Zr3TaC2N2 (#187)
functional: GGA-PBEsol
density of states within about 0.2 eV of the Fermi energy: 0.359 states/eV per atom
polycrystalline shear modulus in the Voigt-Reuss-Hill approximation: 164.1 GPa
isotropic Young's modulus in the Voigt–Reuss–Hill (VRH) scheme: 409.5 GPa
elastic modulus C11: 509.6 GPa
elastic modulus C12: 158.2 GPa
elastic modulus C13: 136.8 GPa

MnCoNi4 (Pmm2)
functional: r²SCAN
cell length a: 2.537 angstrom
unit-cell edge length b: 3.470 angstrom
crystal density: 8.684 g/cm³
mean nearest-neighbor separation: 2.466 angstrom
average distance d_avg from Mn to the 12 nearest atoms: 2.535 angstrom